DFT results

Crystal	Symmetry	System	Functional	Magnetic moment [μB per atom]
Cu2MoBr6	R-3	sheet, 1 layer	rVV10	0.22